Simulation summary

Within RPBE, NbAl3 [I4/mmm] (D022 structure, in shear on (010) along [100], other stresses relaxed) is found to have a shear stress based on instantaneous area at a shear strain γ of 1.4% of 1.82 GPa, a shear stress based on instantaneous area at a shear strain γ of 3.5% of 4.53 GPa, a shear stress based on instantaneous area at a shear strain γ of 7% of 8.87 GPa, a shear stress based on instantaneous area at a shear strain γ of 10.5% of 12.8 GPa, a shear stress based on instantaneous area at a shear strain γ of 14% of 16.2 GPa and a shear stress based on instantaneous area at a shear strain γ of 17.5% of 19.1 GPa.
Within PBEsol + Landauer transport, F at the Σ3 (111)[1-10] symmetric tilt grain boundary (coherent twin) in fcc Al (substituting for Al, 2.89 solute atoms per nm²) (remark: the same calculation in r2SCAN missed its lab check on pure metals' clean boundaries; the solute hardly binds there; the solute's site lies off the boundary plane; may not be converged) is found to have a solute-induced increase in specific grain boundary resistance of 0.168 fΩ m², a resistance-area product of 0.299 fΩ m², a R̄ of 30.6 % and an area-normalised Landauer conductance, G/A of 1.021 ×10¹⁵ S/m².